- 4-atom Rh cluster on α-cristobalite SiO₂(101) at 4.9 F nm⁻², lowest form found, unreacted with the surface: r²SCAN+rVV10 (remark: this method missed its lab check; rests on an intact structure that is metastable against reacting with the surface) ΔE per atom relative to bulk metal 3.13 eV, cohesive energy per atom of the adsorbed cluster, including its bonding to the surface, vs. free atoms (positive = bound) 2.65 eV, fragmentation energy into adsorbed clusters of 2 and 2 atoms 4.53 eV
- Mo_3 supported on Si(100)(2×1)-F, two F per dimer (one on each dimer atom), lowest form found, including any reaction with the surface: rev-vdW-DF2 (remark: the same calculation in r2SCAN+rVV10 missed its lab check; an atom lies within the surface; it reacts with the surface, and a lower structure may well be missing) ΔE per atom relative to bulk metal 2.09 eV, cohesive energy per atom of the adsorbed cluster, including its bonding to the surface, vs. free atoms (positive = bound) 4.67 eV
- clean Ti-terminated TiN(111) surface with an adsorbed Ag_6 cluster, lowest form found, unreacted with the surface: r²SCAN+rVV10 (remark: this method missed its lab check; a larger cell may hold a lower, longer shape; the slab's magnetism may be an artefact) ΔE per atom relative to bulk metal -0.25 eV, cohesive energy per atom of the adsorbed cluster, including its bonding to the surface, vs. free atoms (positive = bound) 3.43 eV, fragmentation energy into adsorbed clusters of 4 and 2 atoms 0.39 eV, fragmentation energy into adsorbed clusters of 3 and 3 atoms 0.31 eV